DFT results

1. Cs<sub>2</sub>VI<sub>4</sub>Br<sub>2</sub> [P-1]: r2SCAN+U+rVV10 m*<sub>DOS</sub> (electrons) 2.1 m_0, N<sub>c</sub> at 300 K 7.8e+19 cm^-3, energy separation to the next conduction band of the same spin 0.09 eV, absolute energy difference between the majority- and minority-spin conduction band edges 1.14 eV, effective hole mass 1.3 m_0, valence band DOS mass 2.3 m_0
2. Pt<sub>5</sub>S<sub>4</sub> [P2<sub>1</sub>/c]: DFT (r2SCAN) cell volume per atom 17 Å³/atom
3. KGaSe<sub>2</sub> [C2/c]: r2SCAN+rVV10 shifted to the HSE06 gap direct absorption onset at α = 1 μm⁻¹ 3.12 eV, calculated absorption edge offset above E<sub>g</sub> 0.16 eV, direct absorption onset at α = 10 μm⁻¹ 3.75 eV, linear absorption coefficient (direct transitions, 589 nm) 0.00 per μm, ideal solar conversion efficiency of a 0.5 micron thick PV cell without phonon-assisted absorption 3.1 %
4. TcAl<sub>4</sub> [Cm]: DFT (r2SCAN) (remark: metallic, and in good metals electrons carry most of the heat) B/G ratio 1.68, P-wave velocity V<sub>P</sub> 7.31 km/s, shear-wave speed c<sub>s</sub> 4.21 km/s, Debye sound velocity v<sub>D</sub> 4.67 km/s, T<sub>D</sub> 562 K, theoretical minimum κ<sub>L</sub> 1.4 W m⁻¹ K⁻¹
5. Y<sub>6</sub>ZnIn<sub>5</sub> [Cmmm]: DFT (r2SCAN) In 5p electron count per atom (filled states) 2.3, band center ε_5p − E<sub>F</sub> of occupied In states -2.19 eV
6. Th<sub>6</sub>PSe<sub>3</sub>S<sub>2</sub> [C2/m]: r2SCAN+rVV10 Th 6d electron count per atom (filled states) 2.8, Th 5f electron count per atom (filled states) 0.6, band center ε_5f − E<sub>F</sub> of occupied Th states -1.99 eV, P 3p electron count per atom (filled states) 3.4, band center ε_3p − E<sub>F</sub> of occupied P states -3.59 eV, Se 4p electron count per atom (filled states) 4.3
7. Sc4Au2ZnGa [R-3m]: DFT (r2SCAN) mean Bader charge on scandium atoms 1.57 e, mean Bader charge on gold atoms -2.01 e, mean Bader charge on zinc atoms -0.91 e, mean Bader charge on gallium atoms -1.34 e
8. Sm<sub>5</sub>Ge<sub>3</sub>C [P6<sub>3</sub>/mcm]: DFT (r2SCAN) ħω_p 1.71 eV, √⟨v_F²⟩ 1.74 ×10⁵ m/s, resistivity–mean free path product (ρλ) 33.3 ×10⁻¹⁶ Ω m², smallest principal plasma frequency 0.96 eV, ω<sub>p</sub>,max 2.62 eV, ρλ along the most favorable axis 15.1 ×10⁻¹⁶ Ω m²